Calculations on cubic Li3AlN2 (lithium aluminum nitride) (No. 206) with r2SCAN+rVV10 yield an E_f of -1.02 eV per atom. In the lab, Li3AlN2 (Ia-3) shows a formation enthalpy of -567.8 kJ/mol (cubic, 298 K, oxide melt solution calorimetry).

With DFT (r2SCAN), we obtain for orthorhombic LuY4Co4Al3 intermetallic (No. 26) an E_f of -0.24 eV per atom.

With r2SCAN+rVV10, we obtain for orthorhombic lead fluoride PbF3 (No. 67) an E_f of -2.35 eV per atom.

With hybrid DFT (HSE06), we obtain for orthorhombic AgCu2AsS4 (No. 31) an E_f of -0.26 eV per atom.